Computed values

| formula | symmetry | case | functional | result |
|---|---|---|---|---|
| Ag3Zn3Sn2 | Pmm2 | - | r²SCAN | electronic density of states near the Fermi level (within about 0.2 eV) 0.271 states/eV per atom |
| CoAuSi4 | R-3m, #166 | - | PBEsol | electronic density of states near the Fermi level (within about 0.2 eV) 0.361 states/eV per atom |
| YSc | P-6m2, #187 | biaxial ε∥ = +1.2%, (0001) plane | PBE | electronic density of states near the Fermi level (within about 0.2 eV) 1.931 states/eV per atom; total energy per atom referenced to zero strain 2.454 meV per atom; average of the two in-plane principal stresses (tension taken as positive) 1.143 GPa |
| PbGe9 | Imm2, #44 | - | GFN1-xTB (tight binding) | electronic density of states near the Fermi level (within about 0.2 eV) 0.046 states/eV per atom; polycrystalline shear modulus in the Voigt-Reuss-Hill approximation 28.21 GPa; Young's modulus (Voigt–Reuss–Hill average) 73.88 GPa |